| Compound | Symmetry | Case | Theory | Result |
|---|---|---|---|---|
| Al2GaP3 | P3m1 | - | r2SCAN | crystal density 2.93 g/cm3; energy relative to competing phases 2 meV atom⁻¹; cohesive energy per atom 4.03 eV atom⁻¹ |
| Ni5P4O16 | P-1 | (010) surface | r2SCAN | electron work function 7.49 eV |
| Gd3Pd2Tl3 | P-62m | - | r2SCAN | maximum local magnetic moment 7.11 μ_B; magnetization 0.00 T; unsigned degree of spin polarisation at EF 0.00 %; energy of the lowest non-ferromagnetic order relative to the ferromagnetic state -8 meV per magnetic atom |
| Fe15Ti16Li | Fm-3m | - | r2SCAN | B0 196 GPa |
| Ca2BaI6 | P-31m | - | HSE06 | calculated direct band gap 4.94 eV |
| BiMg2N | R-3m | - | r²SCAN+rVV10 | B0 78 GPa |
| BeCd4Se5 | I-4 | neutral vacancy on the cadmium sublattice, in the cadmium-rich limit | r²SCAN+rVV10 | ΔEf 3.56 eV |
| Bi2InSe4 | R-3m | - | optB88-vdW | crystal density 7.08 g/cm3; energy relative to competing phases 36 meV atom⁻¹; N(EF) 0.85 per eV per atom |
| AuCa2Si3 | Fmmm | (111) surface | r2SCAN | surface energy 0.97 J/m² |
| Ga2HgTe2 | R-3m | - | r²SCAN with spin-orbit coupling | Eg (r2SCAN+SOC) 0.42 eV |
| Sn4ZrCd3Cu8Te8Se8 | Imm2 | - | r²SCAN+rVV10 | calculated electronic band gap 0.00 eV |
| Cu2Rh | P-3m1 | - | r2SCAN | B0 197 GPa |